Within B1WC, Ge₂BiGaTe₅ (Cm, No. 8) (on the lattice of Ge2BiSbTe5) is found to have a theoretical smallest direct gap of 1.115 eV.
RbMgInCl₆ (P312, No. 149) (on the lattice of RbMgBiCl6) was studied in DFT-PBEsol, where its theoretical smallest direct gap equals 3.721 eV.